First-principles data

- regular Si atom (as a self-trapping site) near the interface of HfO2/SiO2 on Si(110), 0.2 Å into the amorphous HfO2 from interface 3, the second interface of SiO2 with HfO2, at a site bonded to 4 O, Fermi level at the VBM of Si: DFT-r2SCAN (remark: one site in one model; not checked against measurements) ΔE_f for charge 0 relative to the neutral site as built 0.00 eV
- a regular Si atom (as a self-trapping site) near the interface of SiO2 on Si(110), 4.4 Å into the amorphous SiO2 from interface 1, at a site bonded to 4 O, Fermi level at the VBM of Si: DFT-r2SCAN (remark: one site in one model; not checked against measurements) ΔE_f for charge 0 relative to the neutral site as built 0.00 eV